First-principles data

r2SCAN+D4 gives Lu2O2S (P-3m1) a volume per atom of 15.4 Å^3/atom.